{"formula": "monoclinic hafnium dioxide", "sg": "P21/c", "case": "oxygen interstitial (O_i), charge -1, spin 1/2, about C1 symmetry, nucleus: Hf with 8 O at 2.06 to 2.31 Å, 2.1 Å from the atom with the most spin", "xc": "DD-PBE0 on HSE06 geometries", "remark": "this charge is never the stable one; the isotropic part lacks core polarization", "Hf-177 isotropic HFCC [MHz]": -25.9, "¹⁷⁷Hf dipolar HFC A_dip (A∥ = A_iso + 2A_dip) [MHz]": -0.58}